Calculated properties

Crystal & Symmetry & Functional & Remark & Shear modulus (Hill average) [GPa] & Young's modulus (Hill average) [GPa] & Elastic constant C11 [GPa] & Elastic constant C12 [GPa] & Elastic constant C13 [GPa] & Elastic constant C33 [GPa] \\
\hline
HfSSe & R3m & DFT-PBE & doubtful: differences from other cells or methods may come from unequal k-meshes, smearings or other settings & 26.70 & 65.44 & 80.46 & 22.23 & 17.39 & 82.58 \\
CoTiHfSi$_2$ & I$\bar{4}$m2 & PET-OMat-S (machine-learned potential) & - & 50.02 & 135.8 & 198.5 & 141.8 & 123.2 & 260.8 \\